DFT results

[r2SCAN on HSE06 geometries] wurtzite GaN, cadmium-indium pair (Cd_Ga–In_Ga), charge +1, spin 1, about C1 symmetry, nucleus: Ga with 4 N at 1.94 Å, 3.9 Å from the atom with the most spin: quadrupole coupling eQVzz/h of ⁶⁹Ga = 6.37 MHz, net spin on the atom (in its Voronoi cell) = -0.003 electrons